According to r²SCAN+U, MoTl3F6 in #166 has an E_form of -2.26 eV per atom.